Calculated properties

Formula  Symmetry  Case  Method  Remark  a_iso(⁹¹Zr) [MHz]
HfZrO₄  No. 7  W_Hf–N_O center, polar orthorhombic phase, Hf and Zr in alternate (001) planes, charge -1, spin 1, on the O site with 2 Hf and 2 Zr at a mean 2.19 Å, about C1 symmetry, nucleus: Zr with 6 O at 2.07 to 2.27 Å and 1 N at 2.09 Å, 3.4 Å from the atom with the most spin  PBEsol on HSE06 geometries  hardly checked against measurements for such a metal; the isotropic part is numerically unsure by about 3 MHz; the isotropic part lacks core polarization  -3.98
monoclinic ZrO₂  -  Vac_O–Si_Zr center, charge -1, spin 1/2, on the O site with 3 Zr at a mean 2.09 Å, about C1 symmetry, nucleus: Zr with 6 O at 2.03 to 2.31 Å and 1 Si at 2.77 Å, 2.77 Å from the atom with the most spin  r²SCAN on HSE06 geometries  the isotropic part is numerically unsure by about 3 MHz; the isotropic part lacks core polarization; in a test radical the isotropic part was over 25% off the all-electron value  -15.8